Relaxed structures from a DFT study of the reaction PH3(g) + Cl* → PH2* + HCl(g) (exchange with a surface group; the molecule's H atom bonds to the surface group's Cl atom, and the rest of the molecule stays on the surface) at a surface Ga atom at the trench's edge on otherwise clean GaAs(001)-β2(2×4)

They can include metastable forms and reference structures, such as a clean host or a free molecule. Learned potentials proposed many of the starting structures, and made any amorphous part.

A slab (As56ClGa44H28P), relaxed in r2SCAN+rVV10 with the first 56 atoms held:
130
Lattice="15.9741 0 0 0 15.9741 0 0 0 25" pbc="T T F"
H 0.833 0 6
H 3.16 0 6
H 7.154 0 6
H 8.82 0 6
H 11.147 0 6
H 15.141 0 6
H 3.16 3.994 6
H 4.827 3.994 6
H 7.154 3.994 6
H 11.147 3.994 6
H 12.814 3.994 6
H 15.141 3.994 6
H 0.833 7.987 6
H 3.16 7.987 6
H 7.154 7.987 6
H 8.82 7.987 6
H 11.147 7.987 6
H 15.141 7.987 6
H 3.16 11.981 6
H 4.827 11.981 6
H 7.154 11.981 6
H 11.147 11.981 6
H 12.814 11.981 6
H 15.141 11.981 6
As 1.997 0 6.994
As 5.99 0 6.994
As 9.984 0 6.994
As 13.977 0 6.994
As 1.997 3.994 6.994
As 5.99 3.994 6.994
As 9.984 3.994 6.994
As 13.977 3.994 6.994
As 1.997 7.987 6.994
As 5.99 7.987 6.994
As 9.984 7.987 6.994
As 13.977 7.987 6.994
As 1.997 11.981 6.994
As 5.99 11.981 6.994
As 9.984 11.981 6.994
As 13.977 11.981 6.994
Ga 1.997 1.997 8.406
Ga 5.99 1.997 8.406
Ga 9.984 1.997 8.406
Ga 13.977 1.997 8.406
Ga 1.997 5.99 8.406
Ga 5.99 5.99 8.406
Ga 9.984 5.99 8.406
Ga 13.977 5.99 8.406
Ga 1.997 9.984 8.406
Ga 5.99 9.984 8.406
Ga 9.984 9.984 8.406
Ga 13.977 9.984 8.406
Ga 1.997 13.977 8.406
Ga 5.99 13.977 8.406
Ga 9.984 13.977 8.406
Ga 13.977 13.977 8.406
As 4.012 2.002 9.808
As 11.972 1.964 9.763
As 0.048 2.072 9.757
As 8.001 2.078 9.807
As 8.001 5.902 9.804
As 4.014 5.976 9.81
As 4.013 9.998 9.807
As 8.007 10.047 9.816
As 11.974 9.953 9.759
As 0.047 10.066 9.758
As 8.006 13.909 9.816
As 4.015 13.967 9.81
As 12.048 5.996 9.91
As 15.957 5.96 9.894
As 15.955 13.941 9.897
As 12.048 13.98 9.902
Ga 8.073 0.015 11.098
Ga 4.071 7.989 11.145
Ga 8.085 7.961 11.088
Ga 12.308 0.069 11.236
Ga 15.79 0.104 11.164
Ga 12.32 8.074 11.242
Ga 15.77 8.098 11.16
Ga 4.082 15.972 11.162
Ga 12.152 3.889 11.288
Ga 15.926 3.927 11.33
Ga 4.092 3.985 11.284
Ga 8.054 3.994 11.348
Ga 12.207 11.88 11.264
Ga 15.915 11.911 11.346
Ga 4.1 11.982 11.286
Ga 8.056 11.977 11.342
As 10.152 0.016 12.449
As 1.943 8.005 12.443
As 10.159 7.967 12.438
As 1.951 0.01 12.452
As 6.088 0 12.474
As 6.086 7.994 12.455
As 10.049 3.959 12.733
As 14.072 0.749 12.803
As 14.044 3.287 12.778
As 2.081 3.982 12.759
As 6.053 3.959 12.834
As 14.076 8.728 12.825
As 14.036 11.265 12.812
As 2.088 11.982 12.759
As 6.064 11.985 12.843
As 10.091 11.983 12.773
Ga 2.672 1.847 13.829
Ga 2.623 6.138 13.794
Ga 2.668 9.845 13.814
Ga 9.516 9.842 13.796
Ga 2.669 14.127 13.807
Ga 9.464 14.127 13.806
Ga 9.732 1.851 13.987
Ga 10.064 6.076 13.983
Ga 5.918 6.155 14.025
Ga 6.077 1.772 14.133
Ga 6.054 9.79 14.091
Ga 6.075 14.182 14.111
H 12.884 2.632 15.18
As 8.026 6.826 15.205
Cl 11.768 5.965 15.36
P 11.658 2.033 15.54
As 4.111 1.247 15.621
As 8.009 1.261 15.608
As 4.077 6.728 15.6
As 4.118 9.238 15.606
As 8.032 9.279 15.595
As 4.115 14.711 15.606
As 8.026 14.723 15.618
H 12.083 0.85 16.175
H 8.066 6.355 16.638
H 11.293 2.801 16.661

A slab (As56ClGa44H28P), relaxed in r2SCAN+rVV10 with the first 56 atoms held:
130
Lattice="15.9741 0 0 0 15.9741 0 0 0 25" pbc="T T F"
H 0.833 0 6
H 3.16 0 6
H 7.154 0 6
H 8.82 0 6
H 11.147 0 6
H 15.141 0 6
H 3.16 3.994 6
H 4.827 3.994 6
H 7.154 3.994 6
H 11.147 3.994 6
H 12.814 3.994 6
H 15.141 3.994 6
H 0.833 7.987 6
H 3.16 7.987 6
H 7.154 7.987 6
H 8.82 7.987 6
H 11.147 7.987 6
H 15.141 7.987 6
H 3.16 11.981 6
H 4.827 11.981 6
H 7.154 11.981 6
H 11.147 11.981 6
H 12.814 11.981 6
H 15.141 11.981 6
As 1.997 0 6.994
As 5.99 0 6.994
As 9.984 0 6.994
As 13.977 0 6.994
As 1.997 3.994 6.994
As 5.99 3.994 6.994
As 9.984 3.994 6.994
As 13.977 3.994 6.994
As 1.997 7.987 6.994
As 5.99 7.987 6.994
As 9.984 7.987 6.994
As 13.977 7.987 6.994
As 1.997 11.981 6.994
As 5.99 11.981 6.994
As 9.984 11.981 6.994
As 13.977 11.981 6.994
Ga 1.997 1.997 8.406
Ga 5.99 1.997 8.406
Ga 9.984 1.997 8.406
Ga 13.977 1.997 8.406
Ga 1.997 5.99 8.406
Ga 5.99 5.99 8.406
Ga 9.984 5.99 8.406
Ga 13.977 5.99 8.406
Ga 1.997 9.984 8.406
Ga 5.99 9.984 8.406
Ga 9.984 9.984 8.406
Ga 13.977 9.984 8.406
Ga 1.997 13.977 8.406
Ga 5.99 13.977 8.406
Ga 9.984 13.977 8.406
Ga 13.977 13.977 8.406
As 4.012 2.002 9.808
As 11.973 1.96 9.763
As 0.047 2.079 9.756
As 8.002 2.082 9.809
As 8.001 5.902 9.805
As 4.013 5.978 9.81
As 4.013 9.999 9.806
As 11.974 9.952 9.758
As 0.047 10.062 9.758
As 8.005 10.052 9.814
As 8.007 13.911 9.816
As 4.015 13.968 9.81
As 12.048 5.992 9.911
As 15.954 5.952 9.899
As 15.958 13.933 9.891
As 12.047 13.975 9.9
Ga 8.075 0.018 11.098
Ga 15.804 0.097 11.141
Ga 4.068 7.991 11.145
Ga 8.078 7.965 11.081
Ga 12.307 0.062 11.233
Ga 12.318 8.072 11.241
Ga 15.767 8.094 11.16
Ga 4.086 15.972 11.16
Ga 12.157 3.881 11.291
Ga 4.089 3.987 11.282
Ga 12.207 11.878 11.265
Ga 15.915 11.907 11.346
Ga 4.101 11.983 11.287
Ga 8.055 11.98 11.343
Ga 15.909 3.92 11.35
Ga 8.058 3.998 11.355
As 1.955 0.009 12.447
As 1.941 8.005 12.443
As 10.15 7.976 12.426
As 6.091 0.003 12.472
As 10.152 0.02 12.451
As 6.083 7.997 12.453
As 10.057 3.966 12.741
As 14.093 0.716 12.78
As 14.026 3.256 12.805
As 2.078 3.982 12.761
As 6.051 3.964 12.832
As 14.074 8.727 12.825
As 14.036 11.265 12.812
As 2.088 11.982 12.758
As 6.065 11.989 12.844
As 10.089 11.989 12.776
Ga 2.671 1.845 13.827
Ga 2.622 6.139 13.796
Ga 2.667 9.845 13.813
Ga 9.513 9.845 13.794
Ga 2.671 14.128 13.803
Ga 9.463 14.133 13.81
Ga 9.737 1.855 13.991
Ga 10.066 6.096 13.978
Ga 5.917 6.158 14.024
Ga 6.072 1.778 14.129
Ga 6.053 9.792 14.09
Ga 6.077 14.188 14.112
As 8.026 6.828 15.202
H 12.961 1.488 15.265
Cl 11.783 6.094 15.345
As 4.109 1.247 15.62
As 8.002 1.279 15.604
P 11.676 1.997 15.55
As 4.077 6.731 15.601
As 4.119 9.24 15.606
As 8.031 9.28 15.594
As 4.116 14.712 15.605
As 8.027 14.74 15.622
H 11.967 3.312 15.961
H 8.073 6.355 16.635
H 11.409 1.387 16.793

A slab (As56Ga44H27P), relaxed in r2SCAN+rVV10 with the first 56 atoms held:
128
Lattice="15.9741 0 0 0 15.9741 0 0 0 25" pbc="T T F"
H 0.833 0 6
H 3.16 0 6
H 7.154 0 6
H 8.82 0 6
H 11.147 0 6
H 15.141 0 6
H 3.16 3.994 6
H 4.827 3.994 6
H 7.154 3.994 6
H 11.147 3.994 6
H 12.814 3.994 6
H 15.141 3.994 6
H 0.833 7.987 6
H 3.16 7.987 6
H 7.154 7.987 6
H 8.82 7.987 6
H 11.147 7.987 6
H 15.141 7.987 6
H 3.16 11.981 6
H 4.827 11.981 6
H 7.154 11.981 6
H 11.147 11.981 6
H 12.814 11.981 6
H 15.141 11.981 6
As 1.997 0 6.994
As 5.99 0 6.994
As 9.984 0 6.994
As 13.977 0 6.994
As 1.997 3.994 6.994
As 5.99 3.994 6.994
As 9.984 3.994 6.994
As 13.977 3.994 6.994
As 1.997 7.987 6.994
As 5.99 7.987 6.994
As 9.984 7.987 6.994
As 13.977 7.987 6.994
As 1.997 11.981 6.994
As 5.99 11.981 6.994
As 9.984 11.981 6.994
As 13.977 11.981 6.994
Ga 1.997 1.997 8.406
Ga 5.99 1.997 8.406
Ga 9.984 1.997 8.406
Ga 13.977 1.997 8.406
Ga 1.997 5.99 8.406
Ga 5.99 5.99 8.406
Ga 9.984 5.99 8.406
Ga 13.977 5.99 8.406
Ga 1.997 9.984 8.406
Ga 5.99 9.984 8.406
Ga 9.984 9.984 8.406
Ga 13.977 9.984 8.406
Ga 1.997 13.977 8.406
Ga 5.99 13.977 8.406
Ga 9.984 13.977 8.406
Ga 13.977 13.977 8.406
As 4.013 2.005 9.807
As 11.973 1.963 9.759
As 0.047 2.078 9.758
As 8.004 2.087 9.809
As 8.003 5.906 9.804
As 4.013 5.98 9.81
As 11.973 9.95 9.759
As 4.013 10.001 9.805
As 8.006 10.045 9.812
As 0.048 10.064 9.758
As 8.004 13.896 9.807
As 4.014 13.97 9.811
As 12.047 5.991 9.914
As 15.955 5.954 9.897
As 15.957 13.942 9.896
As 12.049 13.979 9.901
Ga 8.059 0.005 11.07
Ga 4.065 7.992 11.146
Ga 8.083 7.964 11.092
Ga 4.077 0.002 11.161
Ga 12.332 0.072 11.226
Ga 15.782 0.107 11.159
Ga 12.297 8.072 11.249
Ga 15.769 8.093 11.159
Ga 12.165 3.876 11.292
Ga 15.903 3.922 11.348
Ga 4.091 3.989 11.283
Ga 12.208 11.877 11.262
Ga 15.914 11.911 11.346
Ga 4.097 11.985 11.287
Ga 8.055 11.97 11.34
Ga 8.072 4.008 11.359
As 10.143 7.945 12.448
As 1.94 8.008 12.447
As 6.08 7.998 12.449
As 10.15 15.969 12.417
As 1.949 0.015 12.452
As 6.09 0.003 12.465
As 14.076 0.73 12.815
As 14.029 3.267 12.813
As 2.081 3.987 12.761
As 6.06 3.973 12.829
As 10.075 3.992 12.77
As 14.071 8.727 12.817
As 14.036 11.264 12.812
As 2.086 11.985 12.76
As 6.064 11.988 12.837
As 10.092 11.981 12.765
Ga 2.683 1.852 13.825
Ga 9.498 1.853 13.801
Ga 2.633 6.142 13.797
Ga 2.671 9.849 13.815
Ga 9.518 9.839 13.787
Ga 2.671 14.134 13.806
Ga 9.469 14.123 13.798
Ga 5.935 6.167 14.031
Ga 6.085 1.785 14.115
Ga 10.168 6.112 14.091
Ga 6.054 9.793 14.084
Ga 6.078 14.185 14.104
H 12.894 5.838 14.513
As 8.044 6.833 15.203
As 4.136 1.248 15.616
As 8.047 1.254 15.606
P 11.96 6.001 15.574
As 4.088 6.735 15.601
H 12.134 7.414 15.61
As 4.123 9.245 15.608
As 8.029 9.289 15.587
As 4.127 14.713 15.603
As 8.033 14.717 15.61
H 8.015 6.393 16.648

A slab (As56ClGa44H28P), relaxed in r2SCAN+rVV10 with the first 56 atoms held:
130
Lattice="15.9741 0 0 0 15.9741 0 0 0 22.5" pbc="T T F"
H 0.833 0 6
H 3.16 0 6
H 7.154 0 6
H 8.82 0 6
H 11.147 0 6
H 15.141 0 6
H 3.16 3.994 6
H 4.827 3.994 6
H 7.154 3.994 6
H 11.147 3.994 6
H 12.814 3.994 6
H 15.141 3.994 6
H 0.833 7.987 6
H 3.16 7.987 6
H 7.154 7.987 6
H 8.82 7.987 6
H 11.147 7.987 6
H 15.141 7.987 6
H 3.16 11.981 6
H 4.827 11.981 6
H 7.154 11.981 6
H 11.147 11.981 6
H 12.814 11.981 6
H 15.141 11.981 6
As 1.997 0 6.994
As 5.99 0 6.994
As 9.984 0 6.994
As 13.977 0 6.994
As 1.997 3.994 6.994
As 5.99 3.994 6.994
As 9.984 3.994 6.994
As 13.977 3.994 6.994
As 1.997 7.987 6.994
As 5.99 7.987 6.994
As 9.984 7.987 6.994
As 13.977 7.987 6.994
As 1.997 11.981 6.994
As 5.99 11.981 6.994
As 9.984 11.981 6.994
As 13.977 11.981 6.994
Ga 1.997 1.997 8.406
Ga 5.99 1.997 8.406
Ga 9.984 1.997 8.406
Ga 13.977 1.997 8.406
Ga 1.997 5.99 8.406
Ga 5.99 5.99 8.406
Ga 9.984 5.99 8.406
Ga 13.977 5.99 8.406
Ga 1.997 9.984 8.406
Ga 5.99 9.984 8.406
Ga 9.984 9.984 8.406
Ga 13.977 9.984 8.406
Ga 1.997 13.977 8.406
Ga 5.99 13.977 8.406
Ga 9.984 13.977 8.406
Ga 13.977 13.977 8.406
As 4.013 2.002 9.808
As 11.974 1.965 9.76
As 0.047 2.073 9.758
As 8.004 2.089 9.812
As 8.004 5.919 9.809
As 4.014 5.977 9.809
As 11.973 9.949 9.762
As 4.012 9.998 9.806
As 0.048 10.069 9.755
As 8.003 10.053 9.81
As 8.004 13.889 9.812
As 4.014 13.968 9.811
As 15.957 5.942 9.892
As 12.047 5.988 9.911
As 15.955 13.94 9.898
As 12.047 13.978 9.902
Ga 8.056 0.002 11.066
Ga 4.072 7.989 11.146
Ga 8.078 7.983 11.097
Ga 15.792 8.085 11.133
Ga 4.078 -0.001 11.162
Ga 12.333 0.074 11.225
Ga 15.782 0.103 11.162
Ga 12.285 8.061 11.248
Ga 12.187 3.879 11.288
Ga 4.093 3.986 11.28
Ga 12.177 11.88 11.273
Ga 15.922 11.911 11.349
Ga 4.101 11.983 11.287
Ga 15.905 3.913 11.351
Ga 8.074 4.014 11.357
Ga 8.058 11.964 11.356
As 10.15 0.004 12.414
As 1.943 8.002 12.438
As 10.128 8 12.438
As 1.949 0.012 12.453
As 6.077 7.999 12.459
As 6.091 15.972 12.467
As 14.076 0.73 12.816
As 14.034 3.268 12.823
As 2.083 3.98 12.756
As 6.06 3.97 12.831
As 10.089 3.979 12.77
As 14.092 8.71 12.779
As 14.03 11.247 12.796
As 2.088 11.983 12.761
As 6.06 11.978 12.845
As 10.08 11.964 12.772
Ga 2.683 1.848 13.826
Ga 9.495 1.846 13.816
Ga 2.617 6.135 13.794
Ga 2.656 9.842 13.815
Ga 2.674 14.131 13.806
Ga 9.489 14.117 13.784
Ga 10.041 6.131 13.988
Ga 5.905 6.163 14.031
Ga 9.759 9.828 13.992
Ga 6.085 1.779 14.116
Ga 6.048 9.786 14.105
Ga 6.083 14.175 14.1
As 8.001 6.846 15.218
H 12.954 9.279 15.204
Cl 11.768 6.296 15.345
As 4.135 1.245 15.617
As 8.044 1.241 15.613
As 4.059 6.728 15.604
As 4.094 9.239 15.608
As 7.985 9.298 15.598
P 11.69 9.794 15.554
As 4.131 14.712 15.601
As 8.045 14.704 15.595
H 12.029 11.067 16.051
H 8.05 6.354 16.645
H 11.412 9.114 16.752

A slab (As56ClGa44H28P), relaxed in r2SCAN+rVV10 with the first 56 atoms held:
130
Lattice="15.9741 0 0 0 15.9741 0 0 0 22.5" pbc="T T F"
H 0.833 0 6
H 3.16 0 6
H 7.154 0 6
H 8.82 0 6
H 11.147 0 6
H 15.141 0 6
H 3.16 3.994 6
H 4.827 3.994 6
H 7.154 3.994 6
H 11.147 3.994 6
H 12.814 3.994 6
H 15.141 3.994 6
H 0.833 7.987 6
H 3.16 7.987 6
H 7.154 7.987 6
H 8.82 7.987 6
H 11.147 7.987 6
H 15.141 7.987 6
H 3.16 11.981 6
H 4.827 11.981 6
H 7.154 11.981 6
H 11.147 11.981 6
H 12.814 11.981 6
H 15.141 11.981 6
As 1.997 0 6.994
As 5.99 0 6.994
As 9.984 0 6.994
As 13.977 0 6.994
As 1.997 3.994 6.994
As 5.99 3.994 6.994
As 9.984 3.994 6.994
As 13.977 3.994 6.994
As 1.997 7.987 6.994
As 5.99 7.987 6.994
As 9.984 7.987 6.994
As 13.977 7.987 6.994
As 1.997 11.981 6.994
As 5.99 11.981 6.994
As 9.984 11.981 6.994
As 13.977 11.981 6.994
Ga 1.997 1.997 8.406
Ga 5.99 1.997 8.406
Ga 9.984 1.997 8.406
Ga 13.977 1.997 8.406
Ga 1.997 5.99 8.406
Ga 5.99 5.99 8.406
Ga 9.984 5.99 8.406
Ga 13.977 5.99 8.406
Ga 1.997 9.984 8.406
Ga 5.99 9.984 8.406
Ga 9.984 9.984 8.406
Ga 13.977 9.984 8.406
Ga 1.997 13.977 8.406
Ga 5.99 13.977 8.406
Ga 9.984 13.977 8.406
Ga 13.977 13.977 8.406
As 4.012 2.002 9.808
As 11.972 1.964 9.763
As 0.048 2.072 9.757
As 8.001 2.078 9.807
As 8.001 5.902 9.804
As 4.014 5.976 9.811
As 4.013 9.998 9.807
As 8.007 10.047 9.816
As 11.974 9.953 9.759
As 0.047 10.066 9.758
As 8.006 13.909 9.816
As 4.015 13.967 9.81
As 12.048 5.996 9.91
As 15.957 5.96 9.894
As 15.955 13.941 9.897
As 12.048 13.98 9.902
Ga 8.073 0.015 11.098
Ga 4.071 7.989 11.146
Ga 8.085 7.961 11.088
Ga 12.308 0.069 11.236
Ga 15.79 0.104 11.164
Ga 12.32 8.074 11.242
Ga 15.77 8.098 11.16
Ga 4.082 15.972 11.162
Ga 12.152 3.889 11.288
Ga 15.926 3.927 11.33
Ga 4.092 3.985 11.283
Ga 8.054 3.994 11.348
Ga 12.207 11.88 11.264
Ga 15.915 11.911 11.346
Ga 4.1 11.982 11.286
Ga 8.056 11.977 11.342
As 10.152 0.016 12.449
As 1.943 8.005 12.443
As 10.159 7.967 12.438
As 1.951 0.01 12.452
As 6.088 0 12.474
As 6.086 7.994 12.455
As 10.049 3.959 12.733
As 14.072 0.749 12.803
As 14.044 3.287 12.778
As 2.081 3.982 12.759
As 6.053 3.959 12.834
As 14.076 8.728 12.825
As 14.036 11.266 12.812
As 2.088 11.982 12.759
As 6.064 11.985 12.843
As 10.091 11.983 12.773
Ga 2.672 1.847 13.83
Ga 2.623 6.138 13.794
Ga 2.668 9.845 13.814
Ga 9.516 9.842 13.796
Ga 2.669 14.127 13.807
Ga 9.464 14.127 13.806
Ga 9.733 1.851 13.988
Ga 10.064 6.076 13.983
Ga 5.918 6.155 14.025
Ga 6.077 1.772 14.133
Ga 6.054 9.79 14.091
Ga 6.076 14.182 14.111
H 12.884 2.636 15.182
As 8.026 6.826 15.205
Cl 11.768 5.964 15.36
P 11.659 2.033 15.54
As 4.111 1.247 15.622
As 8.009 1.261 15.608
As 4.077 6.728 15.6
As 4.119 9.238 15.606
As 8.032 9.278 15.595
As 4.115 14.712 15.606
As 8.026 14.723 15.618
H 12.088 0.849 16.17
H 8.066 6.355 16.639
H 11.293 2.796 16.665

A slab (As56ClGa44H28P), relaxed in r2SCAN+rVV10 with the first 56 atoms held:
130
Lattice="15.9741 0 0 0 15.9741 0 0 0 22.5" pbc="T T F"
H 0.833 0 6
H 3.16 0 6
H 7.154 0 6
H 8.82 0 6
H 11.147 0 6
H 15.141 0 6
H 3.16 3.994 6
H 4.827 3.994 6
H 7.154 3.994 6
H 11.147 3.994 6
H 12.814 3.994 6
H 15.141 3.994 6
H 0.833 7.987 6
H 3.16 7.987 6
H 7.154 7.987 6
H 8.82 7.987 6
H 11.147 7.987 6
H 15.141 7.987 6
H 3.16 11.981 6
H 4.827 11.981 6
H 7.154 11.981 6
H 11.147 11.981 6
H 12.814 11.981 6
H 15.141 11.981 6
As 1.997 0 6.994
As 5.99 0 6.994
As 9.984 0 6.994
As 13.977 0 6.994
As 1.997 3.994 6.994
As 5.99 3.994 6.994
As 9.984 3.994 6.994
As 13.977 3.994 6.994
As 1.997 7.987 6.994
As 5.99 7.987 6.994
As 9.984 7.987 6.994
As 13.977 7.987 6.994
As 1.997 11.981 6.994
As 5.99 11.981 6.994
As 9.984 11.981 6.994
As 13.977 11.981 6.994
Ga 1.997 1.997 8.406
Ga 5.99 1.997 8.406
Ga 9.984 1.997 8.406
Ga 13.977 1.997 8.406
Ga 1.997 5.99 8.406
Ga 5.99 5.99 8.406
Ga 9.984 5.99 8.406
Ga 13.977 5.99 8.406
Ga 1.997 9.984 8.406
Ga 5.99 9.984 8.406
Ga 9.984 9.984 8.406
Ga 13.977 9.984 8.406
Ga 1.997 13.977 8.406
Ga 5.99 13.977 8.406
Ga 9.984 13.977 8.406
Ga 13.977 13.977 8.406
As 4.013 2.004 9.807
As 11.973 1.959 9.762
As 0.047 2.078 9.756
As 8.003 2.083 9.808
As 8.001 5.903 9.805
As 4.013 5.976 9.809
As 11.975 9.95 9.758
As 4.013 10 9.804
As 8.006 10.05 9.814
As 0.048 10.061 9.757
As 8.007 13.912 9.816
As 4.014 13.966 9.809
As 12.048 5.991 9.912
As 15.954 5.954 9.896
As 15.957 13.934 9.892
As 12.048 13.975 9.901
Ga 8.081 0.019 11.099
Ga 15.799 0.099 11.144
Ga 4.067 7.991 11.14
Ga 8.079 7.964 11.083
Ga 12.31 0.063 11.234
Ga 12.317 8.071 11.242
Ga 15.768 8.093 11.16
Ga 4.087 15.972 11.157
Ga 12.156 3.879 11.291
Ga 15.913 3.921 11.344
Ga 4.091 3.988 11.284
Ga 12.208 11.875 11.264
Ga 15.913 11.906 11.346
Ga 4.099 11.983 11.287
Ga 8.053 11.98 11.34
Ga 8.054 4 11.354
As 1.954 0.009 12.444
As 1.942 8.007 12.44
As 6.079 7.995 12.45
As 10.151 7.974 12.433
As 6.093 0.002 12.468
As 10.157 0.025 12.454
As 10.051 3.966 12.74
As 14.09 0.721 12.79
As 14.032 3.261 12.801
As 2.079 3.983 12.76
As 6.052 3.962 12.835
As 14.075 8.721 12.825
As 14.036 11.261 12.812
As 2.086 11.982 12.755
As 6.063 11.986 12.84
As 10.088 11.987 12.771
Ga 2.671 1.845 13.825
Ga 2.62 6.142 13.796
Ga 2.666 9.846 13.813
Ga 9.511 9.846 13.793
Ga 2.666 14.13 13.804
Ga 9.464 14.132 13.803
Ga 9.733 1.858 13.996
Ga 10.058 6.092 13.982
Ga 5.912 6.158 14.023
Ga 6.074 1.772 14.129
Ga 6.046 9.79 14.084
Ga 6.071 14.185 14.106
As 8.018 6.833 15.201
Cl 11.76 6.063 15.373
H 12.778 1.137 15.486
P 11.707 2.052 15.529
H 12.391 3.283 15.539
As 4.11 1.245 15.618
As 8.002 1.267 15.609
As 4.076 6.732 15.6
As 4.116 9.243 15.607
As 8.022 9.284 15.59
As 4.116 14.71 15.604
As 8.023 14.728 15.615
H 8.055 6.363 16.634
H 11.32 1.948 16.88

A slab (As56ClGa44H28P), relaxed in r2SCAN+rVV10 with the first 56 atoms held:
130
Lattice="15.9741 0 0 0 15.9741 0 0 0 22.5" pbc="T T F"
H 0.833 0 6
H 3.16 0 6
H 7.154 0 6
H 8.82 0 6
H 11.147 0 6
H 15.141 0 6
H 3.16 3.994 6
H 4.827 3.994 6
H 7.154 3.994 6
H 11.147 3.994 6
H 12.814 3.994 6
H 15.141 3.994 6
H 0.833 7.987 6
H 3.16 7.987 6
H 7.154 7.987 6
H 8.82 7.987 6
H 11.147 7.987 6
H 15.141 7.987 6
H 3.16 11.981 6
H 4.827 11.981 6
H 7.154 11.981 6
H 11.147 11.981 6
H 12.814 11.981 6
H 15.141 11.981 6
As 1.997 0 6.994
As 5.99 0 6.994
As 9.984 0 6.994
As 13.977 0 6.994
As 1.997 3.994 6.994
As 5.99 3.994 6.994
As 9.984 3.994 6.994
As 13.977 3.994 6.994
As 1.997 7.987 6.994
As 5.99 7.987 6.994
As 9.984 7.987 6.994
As 13.977 7.987 6.994
As 1.997 11.981 6.994
As 5.99 11.981 6.994
As 9.984 11.981 6.994
As 13.977 11.981 6.994
Ga 1.997 1.997 8.406
Ga 5.99 1.997 8.406
Ga 9.984 1.997 8.406
Ga 13.977 1.997 8.406
Ga 1.997 5.99 8.406
Ga 5.99 5.99 8.406
Ga 9.984 5.99 8.406
Ga 13.977 5.99 8.406
Ga 1.997 9.984 8.406
Ga 5.99 9.984 8.406
Ga 9.984 9.984 8.406
Ga 13.977 9.984 8.406
Ga 1.997 13.977 8.406
Ga 5.99 13.977 8.406
Ga 9.984 13.977 8.406
Ga 13.977 13.977 8.406
As 4.012 2.002 9.808
As 11.972 1.964 9.763
As 0.048 2.072 9.757
As 8.001 2.078 9.807
As 8.001 5.902 9.804
As 4.014 5.976 9.81
As 4.013 9.998 9.807
As 8.007 10.047 9.816
As 11.974 9.953 9.759
As 0.047 10.066 9.758
As 8.006 13.909 9.816
As 4.015 13.967 9.81
As 12.048 5.996 9.91
As 15.957 5.96 9.894
As 15.955 13.941 9.897
As 12.048 13.98 9.902
Ga 8.073 0.015 11.098
Ga 4.071 7.989 11.145
Ga 8.085 7.961 11.088
Ga 12.308 0.069 11.236
Ga 15.79 0.104 11.164
Ga 12.32 8.074 11.242
Ga 15.77 8.098 11.16
Ga 4.082 15.972 11.162
Ga 12.152 3.889 11.288
Ga 15.926 3.927 11.33
Ga 4.092 3.985 11.283
Ga 8.054 3.994 11.348
Ga 12.207 11.88 11.264
Ga 15.915 11.911 11.346
Ga 4.1 11.982 11.286
Ga 8.056 11.977 11.342
As 10.152 0.016 12.449
As 1.943 8.005 12.443
As 10.159 7.967 12.438
As 1.951 0.01 12.452
As 6.088 0 12.474
As 6.086 7.994 12.455
As 10.049 3.959 12.733
As 14.072 0.749 12.803
As 14.044 3.287 12.778
As 2.081 3.982 12.759
As 6.053 3.959 12.834
As 14.076 8.728 12.825
As 14.036 11.266 12.812
As 2.088 11.982 12.759
As 6.064 11.985 12.843
As 10.091 11.983 12.773
Ga 2.672 1.847 13.829
Ga 2.623 6.138 13.794
Ga 2.668 9.845 13.814
Ga 9.516 9.842 13.796
Ga 2.669 14.127 13.807
Ga 9.464 14.127 13.806
Ga 9.732 1.851 13.988
Ga 10.064 6.076 13.983
Ga 5.918 6.155 14.025
Ga 6.077 1.772 14.133
Ga 6.054 9.79 14.091
Ga 6.076 14.182 14.111
H 12.885 2.63 15.182
As 8.026 6.826 15.205
Cl 11.768 5.964 15.36
P 11.657 2.032 15.541
As 4.111 1.247 15.621
As 8.009 1.261 15.608
As 4.077 6.728 15.6
As 4.119 9.238 15.606
As 8.032 9.279 15.595
As 4.115 14.711 15.606
As 8.026 14.723 15.618
H 12.082 0.849 16.176
H 8.066 6.355 16.638
H 11.292 2.8 16.662
